bare (0001) surface of α-Al₂O₃, surface O atom (bonded to 3 Al, and to C of the adsorbate; 0.1 Å below the adsorbate-free surface's top heavy atom) beside intact adsorbed CH2, coverage 0.73 per nm²
functional: r2SCAN ΔSCF on r2SCAN+rVV10 geometries
core-level O 1s binding energy (from the vacuum level of the adsorbate-free surface, calibrated to one measured line): 536.81 eV
core-level O 1s binding-energy shift (relative to the substrate's own line): 1.47 eV
initial-state part of the O 1s shift (relative to the substrate's own line): 1.25 eV
final-state (screening) part of the O 1s shift (relative to the substrate's own line): 0.22 eV

germanium (100) surface (2×1) whose dimers each carry one hydrogen atom and one OH group, with all the groups on the same side of the row, surface O atom (bonded to Ge, and to Si of the adsorbate; 0.1 Å above the adsorbate-free surface's top heavy atom) beside the adsorbed product of the step O-H* + SiH2Cl2 → O-SiH2Cl* + HCl, coverage 0.78 per nm²
functional: PBEsol ΔSCF on r2SCAN+rVV10 geometries
remark: its lab check passed, but had no case like this; the product may have lower forms
core-level O 1s binding energy (from the vacuum level of the adsorbate-free surface, calibrated to one measured line): 535.90 eV

hydroxylated monoclinic HfO₂(1̄11) surface (2.3 terminal OH/nm², 2.3 bridging OH/nm²), surface O atom (bonded to Hf, and to Co of the adsorbate; accepting an H bond from O; 0.1 Å below the adsorbate-free surface's top heavy atom) beside the adsorbed product of the step O-H* + CoCp2 → O-Co(C5H5)* + CpH, coverage 0.76 per nm²
functional: HSE06 ΔSCF on r2SCAN+rVV10 geometries
remark: its lab check passed, but had no case like this; the product may have lower forms; less sure, as electrons probably drifted into a level that the hole pulls down
core-level O 1s binding energy (from the vacuum level of the adsorbate-free surface, calibrated to one measured line): 533.94 eV
core-level O 1s binding-energy shift (relative to the substrate's own line): -1.26 eV

low-cristobalite SiO₂ (101) facet carrying trimethylsilyloxy groups at 2.4/nm² and OH at 2.4/nm², surface O atom (bonded to H and Si, and to Al of the adsorbate; 3.4 Å below the adsorbate-free surface's top heavy atom) beside intact adsorbed AlHMe2, coverage 0.61 per nm²
functional: PBEsol ΔSCF on r2SCAN+rVV10 geometries
remark: its lab check passed, but had no case like this; one of several forms of this termination
core-level O 1s binding energy (from the vacuum level of the adsorbate-free surface, calibrated to one measured line): 538.87 eV
core-level O 1s binding-energy shift (relative to the substrate's own line): 1.64 eV